First-principles data

| crystal | symmetry | system | theory | result |
|---|---|---|---|---|
| AlGeP | P3m1, trigonal | - | r2SCAN meta-GGA | u_rms,∥c(Al, 298 K) 0.084 Å; √⟨u_⊥c²⟩ of Al at 298 K 0.086 Å; u_rms,∥c(Ge, 298 K) 0.081 Å; √⟨u_⊥c²⟩ of Ge at 298 K 0.083 Å; u_rms,∥c(P, 298 K) 0.081 Å; √⟨u_⊥c²⟩ of P at 298 K 0.080 Å |
| PtCa2O4 | Cmmm, orthorhombic | n-type carriers | HSE06 + spin-orbit coupling | Seebeck coefficient at 600 K and a carrier concentration of 1e+18 cm⁻³ -750 μV K⁻¹; Seebeck coefficient at 600 K and a carrier concentration of 1e+19 cm⁻³ -552 μV K⁻¹; Seebeck coefficient at 600 K and a carrier concentration of 1e+20 cm⁻³ -355 μV K⁻¹; Seebeck coefficient at 600 K and a carrier concentration of 1e+21 cm⁻³ -168 μV K⁻¹ |
| MgGeP2 | P-4m2, tetragonal | at 300 K | r2SCAN meta-GGA | lattice thermal conductivity κL of an individual 100 nm crystallite along the a axis 17 W/mK; b-axis lattice thermal conductivity of a single 100 nm grain 17 W/mK; c-axis lattice thermal conductivity of a single 100 nm grain 8.8 W/mK |
| ZrSrSiO5 | C2/c, monoclinic | n-type carriers | HSE06 + spin-orbit coupling | Seebeck coefficient at 900 K and a carrier concentration of 1e+18 cm⁻³ -706 μV K⁻¹; Seebeck coefficient at 900 K and a carrier concentration of 1e+19 cm⁻³ -508 μV K⁻¹; Seebeck coefficient at 900 K and a carrier concentration of 1e+20 cm⁻³ -313 μV K⁻¹; Seebeck coefficient at 900 K and a carrier concentration of 1e+21 cm⁻³ -144 μV K⁻¹ |